Simulation summary

Q: What does GGA-PBEsol give for Li2GaBSe4 (I-4)?
A: The Debye temperature from elastic constants is 273.7 K.

Q: What does HSE06 give for Ba2STe (#160)?
A: The atomic volume is 37.9 A^3/atom.